Q: What does HSE06 on r2SCAN geometries give for an O atom (bonded to 3 In; 2.82 Å from the defect) at an O vacancy holding one H (charge -1; as H on metal; the missing O was bonded to 2 In and 2 Zn; nearest metals Zn at 1.8 Å, In at 1.9 Å, In at 1.9 Å, Zn at 2.5 Å and Zn at 3.1 Å) in amorphous In-Ga-Zn-O (In:Ga:Zn = 5:1:6) (remark: such values missed their lab check; a learned potential made the glass; the structure isn't a minimum in HSE06; metals trap two of the electrons, and in HSE06 such forms are almost never as stable as charge +1; the sign means little, as η is near 1)?
A: The ¹⁷O NMR quadrupolar coupling parameter C_Q is 3.47 MHz.

Q: What does DFT (r2SCAN) give for an O atom (bonded to 3 Ga; 3.67 Å from the defect) at interstitial H (charge -1; as H on metal; nearest metals Zn at 1.6 Å, Ga at 1.8 Å, Ga at 2.7 Å, Ga at 2.8 Å and Ga at 2.8 Å) in amorphous ternary oxide containing gallium and zinc in a mole ratio of 5 to 1 (remark: such values missed their lab check; a learned potential made the glass; usually not the lowest form at this charge)?
A: The ¹⁷O NMR quadrupolar coupling parameter C_Q is 5.50 MHz and the quadrupolar asymmetry parameter η_Q is 0.50.

Task: estimate the DFT (r2SCAN) result for an O atom (bonded to 3 In and 1 Zn; 2.52 Å from the defect) at an O vacancy holding one H (charge +1; as H on metal; the missing O was bonded to 3 In and 1 Zn; nearest metals In at 2.0 Å, Zn at 2.2 Å, In at 2.2 Å, In at 2.7 Å and Zn at 3.3 Å) in amorphous ternary oxide containing indium and zinc in a mole ratio of 2 to 1 (remark: such values missed their lab check; a learned potential made the glass).
Answer: ¹⁷O NMR quadrupolar coupling parameter C_Q 5.33 MHz and quadrupolar asymmetry parameter η_Q 0.40

Q: What does DFT (r2SCAN) give for an O atom (bonded to 3 Ga; 3.50 Å from the defect) at an O vacancy holding one H (charge -1; as H on metal; the missing O was bonded to 1 In and 2 Ga; nearest metals In at 1.8 Å, Ga at 2.0 Å, Ga at 2.2 Å, Ga at 3.3 Å and Ga at 3.5 Å) in amorphous ternary oxide containing indium and gallium in a mole ratio of 1 to 5 (remark: such values missed their lab check; a learned potential made the glass; metals trap two of the electrons, and in HSE06 such forms are almost never as stable as charge +1)?
A: The ¹⁷O NMR quadrupolar coupling parameter C_Q is 5.57 MHz and the quadrupolar asymmetry parameter η_Q is 0.47.

Q: What does DFT (r2SCAN) give for an O atom (bonded to 2 In and 2 Ga; 3.17 Å from the defect) at interstitial H (charge -1; as H on metal; nearest metals Ga at 1.7 Å, In at 2.1 Å, Zn at 3.5 Å, Ga at 3.6 Å and Ga at 3.8 Å) in amorphous In-Ga-Zn oxide (In:Ga:Zn = 1:2:1) (remark: such values missed their lab check; a learned potential made the glass; usually not the lowest form at this charge; includes a lasting rearrangement of the glass)?
A: The ¹⁷O NMR quadrupolar coupling parameter C_Q is -1.84 MHz and the quadrupolar asymmetry parameter η_Q is 0.65.

Q: What does DFT (r2SCAN) give for an O atom (bonded to 3 Ga at 1.88 to 1.96 Å) in glassy Ga2O3 (quenched, defect-free, sample ID 8) (remark: such values missed their lab check; a learned potential made the glass)?
A: The ¹⁷O NMR quadrupolar coupling parameter C_Q is 3.24 MHz and the quadrupolar asymmetry parameter η_Q is 0.38.

Task: estimate the HSE06 on r2SCAN geometries result for an O atom (bonded to 2 In and 2 Zn; to 3 In and 1 Zn without the defect; 3.87 Å from the defect) at an O vacancy (charge +2; the missing O was bonded to 1 In and 3 Zn; nearest metals Zn at 1.9 Å, Zn at 2.1 Å, In at 2.5 Å, Zn at 2.6 Å and Zn at 3.1 Å) in amorphous In-Ga-Zn oxide (In:Ga:Zn = 2:1:3) (remark: such values missed their lab check; a learned potential made the glass).
Answer: ¹⁷O NMR quadrupolar coupling parameter C_Q 3.07 MHz

Task: estimate the DFT (r2SCAN) result for an O atom (bonded to 3 In; 3.03 Å from the defect) at an O vacancy (charge 0; the missing O was bonded to 2 In and 1 Ga; nearest metals In at 1.9 Å, In at 2.1 Å, Ga at 2.2 Å, In at 3.6 Å and In at 3.6 Å) in amorphous In-Ga oxide (In:Ga = 2:1) (remark: such values missed their lab check; a learned potential made the glass; it may ionize in a larger cell).
Answer: ¹⁷O NMR quadrupolar coupling parameter C_Q 5.33 MHz and quadrupolar asymmetry parameter η_Q 0.18

Q: What does DFT (r2SCAN) give for an O atom (bonded to 2 Ga and 2 Zn; to 2 Ga and 1 Zn without the defect; 2.37 Å from the defect) at interstitial H (charge -1; as a hydroxyl; nearest metals In at 2.3 Å, Ga at 2.5 Å, Ga at 2.6 Å, Ga at 2.7 Å and Zn at 3.0 Å) in amorphous In-Ga-Zn-O (In:Ga:Zn = 2:3:1) (remark: such values missed their lab check; a learned potential made the glass; metals trap two of the electrons, and in HSE06 such forms are almost never as stable as charge +1; includes a lasting rearrangement of the glass; the sign means little, as η is near 1)?
A: The ¹⁷O NMR quadrupolar coupling parameter C_Q is 3.29 MHz and the quadrupolar asymmetry parameter η_Q is 0.99.

Task: estimate the HSE06 on r2SCAN geometries result for an O atom (bonded to 4 Zn at 1.96 to 2.02 Å) in amorphous ternary oxide containing gallium and zinc in a mole ratio of 1 to 5 (quenched, defect-free, sample ID 7) (remark: such values missed their lab check; a learned potential made the glass).
Answer: ¹⁷O NMR quadrupolar coupling parameter C_Q -2.53 MHz

Task: estimate the HSE06 on r2SCAN geometries result for an O atom (bonded to 1 Ga and 3 Zn; 3.32 Å from the defect) at interstitial H (charge -1; as a hydroxyl; nearest metals Zn at 2.4 Å, Zn at 2.5 Å, Ga at 2.6 Å, Zn at 2.7 Å and Ga at 3.2 Å) in amorphous ternary oxide containing gallium and zinc in a mole ratio of 1 to 2 (remark: such values missed their lab check; a learned potential made the glass; the structure isn't a minimum in HSE06; metals trap two of the electrons, and in HSE06 such forms are almost never as stable as charge +1; includes a lasting rearrangement of the glass).
Answer: ¹⁷O NMR quadrupolar coupling parameter C_Q -2.92 MHz

Task: estimate the DFT (r2SCAN) result for an O atom (bonded to 4 In at 2.07 to 2.34 Å) in amorphous In-Ga-Zn oxide (In:Ga:Zn = 5:1:3) (defect-free, quenched sample 5) (remark: such values missed their lab check; a learned potential made the glass).
Answer: ¹⁷O NMR quadrupolar coupling parameter C_Q 3.71 MHz and quadrupolar asymmetry parameter η_Q 0.44

Task: estimate the HSE06 on r2SCAN geometries result for an O atom (bonded to 1 Ga and 2 Zn; 3.54 Å from the defect) at an O vacancy (charge 0; the missing O was bonded to 2 Ga and 1 Zn; nearest metals Ga at 1.5 Å, Ga at 1.6 Å, Zn at 2.4 Å, Ga at 3.3 Å and Zn at 3.5 Å) in amorphous In-Ga-Zn-O (In:Ga:Zn = 1:3:6) (remark: such values missed their lab check; a learned potential made the glass).
Answer: ¹⁷O NMR quadrupolar coupling parameter C_Q 4.69 MHz

Q: What does HSE06 on r2SCAN geometries give for an O atom (bonded to 1 In, 1 Ga and 2 Zn; 2.50 Å from the defect) at interstitial H (charge -1; as H on metal; nearest metals Ga at 1.7 Å, Zn at 2.2 Å, In at 2.2 Å, Zn at 2.8 Å and In at 3.1 Å) in amorphous In-Ga-Zn oxide (In:Ga:Zn = 1:1:2) (remark: such values missed their lab check; a learned potential made the glass; usually not the lowest form at this charge)?
A: The ¹⁷O NMR quadrupolar coupling parameter C_Q is 2.28 MHz.

Task: estimate the LAK on r2SCAN geometries result for an O atom (bonded to 1 In, 1 Ga and 1 Zn; 2.70 Å from the defect) at an O vacancy holding two H (charge 0; as two H on metals; the missing O was bonded to 1 In, 1 Ga and 2 Zn; nearest metals Ga at 1.8 Å, Zn at 2.1 Å, In at 2.4 Å, Zn at 2.6 Å and Ga at 3.3 Å) in amorphous In-Ga-Zn-O (In:Ga:Zn = 1:1:4) (remark: such values missed their lab check; a learned potential made the glass).
Answer: ¹⁷O NMR quadrupolar coupling parameter C_Q 3.76 MHz

Task: estimate the LAK on r2SCAN geometries result for an O atom (bonded to 2 In and 1 Ga; 3.34 Å from the defect) at interstitial H (charge +1; as a hydroxyl; nearest metals In at 2.5 Å, In at 2.5 Å, In at 2.7 Å, Ga at 2.7 Å and Ga at 2.7 Å) in amorphous ternary oxide containing indium and gallium in a mole ratio of 1 to 2 (remark: such values missed their lab check; a learned potential made the glass).
Answer: ¹⁷O NMR quadrupolar coupling parameter C_Q 5.21 MHz

Q: What does LAK on r2SCAN geometries give for an O atom (bonded to 1 In and 2 Ga; to 2 In and 2 Ga without the defect; 3.88 Å from the defect) at an O vacancy (charge 0; the missing O was bonded to 1 In and 2 Ga; nearest metals In at 1.7 Å, Ga at 1.8 Å, Ga at 2.6 Å, Ga at 3.1 Å and In at 3.8 Å) in amorphous In-Ga-Zn-O (In:Ga:Zn = 3:2:1) (remark: such values missed their lab check; a learned potential made the glass)?
A: The ¹⁷O NMR quadrupolar coupling parameter C_Q is 3.67 MHz.

Q: What does HSE06 on r2SCAN geometries give for an O atom (bonded to 5 In at 2.19 to 2.41 Å) in amorphous In-Ga-Zn oxide (In:Ga:Zn = 4:1:1) (defect-free, quenched sample 6) (remark: such values missed their lab check; a learned potential made the glass)?
A: The ¹⁷O NMR quadrupolar coupling parameter C_Q is 2.43 MHz.

Task: estimate the HSE06 on r2SCAN geometries result for an O atom (bonded to 3 Ga; 2.47 Å from the defect) at an O vacancy (charge 0; the missing O was bonded to 2 Ga and 2 Zn; nearest metals Zn at 1.6 Å, Zn at 1.6 Å, Ga at 1.9 Å, Ga at 2.5 Å and Ga at 3.5 Å) in amorphous ternary oxide containing gallium and zinc in a mole ratio of 2 to 1 (remark: such values missed their lab check; a learned potential made the glass).
Answer: ¹⁷O NMR quadrupolar coupling parameter C_Q 4.43 MHz

Task: estimate the HSE06 on r2SCAN geometries result for an O atom (bonded to 4 In at 2.12 to 2.30 Å) (the lower in coupling of 2 such) in amorphous In-Ga-Zn-O (In:Ga:Zn = 10:1:1) (quenched, defect-free, sample ID 7) (remark: such values missed their lab check; a learned potential made the glass).
Answer: ¹⁷O NMR quadrupolar coupling parameter C_Q -2.92 MHz

Task: estimate the DFT (r2SCAN) result for an O atom (bonded to 3 Ga; to 1 In and 3 Ga without the defect; 3.03 Å from the defect) at an O vacancy (charge 0; the missing O was bonded to 3 In and 1 Ga; nearest metals Ga at 1.6 Å, In at 1.8 Å, In at 2.6 Å, In at 2.7 Å and Ga at 3.2 Å) in amorphous In-Ga-Zn-O (In:Ga:Zn = 1:4:1) (remark: such values missed their lab check; a learned potential made the glass).
Answer: ¹⁷O NMR quadrupolar coupling parameter C_Q 3.40 MHz and quadrupolar asymmetry parameter η_Q 0.52

Q: What does DFT (r2SCAN) give for an O atom (bonded to 1 In and 3 Zn at 2.00 to 2.19 Å) in amorphous In-Ga-Zn-O (In:Ga:Zn = 2:1:2) (quenched, defect-free, sample ID 7) (remark: such values missed their lab check; a learned potential made the glass)?
A: The ¹⁷O NMR quadrupolar coupling parameter C_Q is -2.54 MHz and the quadrupolar asymmetry parameter η_Q is 0.76.

Task: estimate the DFT (r2SCAN) result for an O atom (bonded to 4 In; 3.22 Å from the defect) at an O vacancy (charge +2; the missing O was bonded to 3 In; nearest metals In at 2.3 Å, In at 2.5 Å, In at 3.2 Å, In at 3.6 Å and In at 3.7 Å) in amorphous ternary oxide containing indium and zinc in a mole ratio of 5 to 1 (remark: such values missed their lab check; a learned potential made the glass; includes a lasting rearrangement of the glass).
Answer: ¹⁷O NMR quadrupolar coupling parameter C_Q 2.01 MHz and quadrupolar asymmetry parameter η_Q 0.66

Q: What does LAK on r2SCAN geometries give for an O atom (of a hydroxyl; neighbours Zn at 1.99 Å (which has 4 O), Zn at 2.02 Å (5 O), Zn at 2.08 Å (4 O); H at 0.985 Å; 0.99 Å from the defect) at interstitial H (charge -1; as a hydroxyl; nearest metals In at 2.2 Å, Zn at 2.3 Å, Zn at 2.3 Å, Zn at 2.5 Å and Zn at 2.8 Å) in amorphous In-Zn oxide (In:Zn = 1:1) (remark: such values missed their lab check; a learned potential made the glass; it may ionize in a larger cell; metals trap two of the electrons, and in HSE06 such forms are almost never as stable as charge +1)?
A: The ¹⁷O NMR quadrupolar coupling parameter C_Q is -5.53 MHz and the quadrupolar asymmetry parameter η_Q is 0.26.